DFT results

WC run on Fe2CoNi (space group Pmma), (100) facet, film 5.3 angstroms in thickness finished: electronic DOS in a window of about ±0.2 eV centered on the Fermi energy = 1.186 states/eV per atom, spin polarization near the Fermi level = -61.98 %, largest atomic spin magnetic moment = 2.869 Bohr magnetons
optB86b-vdW run on W, thin (111)-oriented layer, around 7 angstroms thick, outermost tungsten swapped out for niobium (remark: doubtful) finished: electronic DOS in a window of about ±0.2 eV centered on the Fermi energy = 0.658 states/eV per atom
DFT (PBE) run on LiAl3, thin (100)-oriented layer, around 10 angstroms thick, outermost aluminum swapped out for magnesium finished: electronic DOS in a window of about ±0.2 eV centered on the Fermi energy = 0.417 states/eV per atom
DFT (PBE) run on RhGe, thin (001)-oriented layer, around 10 angstroms thick, outermost germanium swapped out for silicon finished: electronic DOS in a window of about ±0.2 eV centered on the Fermi energy = 0.539 states/eV per atom
DFT (PBEsol) run on HfVO4, (010) film, about 13 Å thick ({110} on the underlying tetragonal axes) finished: electronic DOS in a window of about ±0.2 eV centered on the Fermi energy = 0.513 states/eV per atom, spin polarization near the Fermi level = 100 %, largest atomic spin magnetic moment = 0.866 Bohr magnetons
DFT (PBE) run on In2PSb (space group R3m) (remark: doubtful) finished: electronic DOS in a window of about ±0.2 eV centered on the Fermi energy = 0.045 states/eV per atom
DFT (PBEsol) run on Pd6GeSi2 (space group P-62m), (10-10) facet, film 11.3 angstroms in thickness finished: electronic DOS in a window of about ±0.2 eV centered on the Fermi energy = 0.258 states/eV per atom
DFT (PBEsol) run on Fe3Co2 (space group R-3m), (0001) facet, film 12.3 angstroms in thickness finished: electronic DOS in a window of about ±0.2 eV centered on the Fermi energy = 0.841 states/eV per atom, spin polarization near the Fermi level = -61.53 %, largest atomic spin magnetic moment = 2.625 Bohr magnetons
DFT (PBEsol) run on HoScSb2 (space group R-3m) finished: electronic DOS in a window of about ±0.2 eV centered on the Fermi energy = 4.549 states/eV per atom, mean magnitude of the group velocity on the Fermi surface = 0.386 10⁵ m/s, spin polarization near the Fermi level = -95.50 %, largest atomic spin magnetic moment = 3.576 Bohr magnetons
DFT (PBEsol) run on Nb finished: electronic DOS in a window of about ±0.2 eV centered on the Fermi energy = 1.544 states/eV per atom, mean magnitude of the group velocity on the Fermi surface = 5.532 10⁵ m/s
DFT (PBE) run on Ti6CN5 (space group C2/m), (010) facet, film 4.5 angstroms in thickness finished: electronic DOS in a window of about ±0.2 eV centered on the Fermi energy = 0.420 states/eV per atom
LDA (VWN) run on YNi2Si2 (space group I4/mmm), (100) facet, film 7.9 angstroms in thickness finished: electronic DOS in a window of about ±0.2 eV centered on the Fermi energy = 0.679 states/eV per atom
DFT (LDA) run on Ni, (11-20) film, about 8 Å thick, with Pd for the outermost Ni finished: electronic DOS in a window of about ±0.2 eV centered on the Fermi energy = 1.966 states/eV per atom, spin polarization near the Fermi level = -84.39 %, largest atomic spin magnetic moment = 0.829 Bohr magnetons
DFT (r2SCAN) run on Mg5Au (space group R32), (10-10) surface, 9.3 Å film (remark: doubtful) finished: electronic DOS in a window of about ±0.2 eV centered on the Fermi energy = 0.374 states/eV per atom
PBE+D3(BJ) run on LiIn2 (space group P-3m1), (0001) surface, 14.4 Å film finished: electronic DOS in a window of about ±0.2 eV centered on the Fermi energy = 0.392 states/eV per atom
WC run on Sb, thin (0001)-oriented layer, around 11 angstroms thick, outermost antimony swapped out for arsenic (remark: doubtful) finished: electronic DOS in a window of about ±0.2 eV centered on the Fermi energy = 0.165 states/eV per atom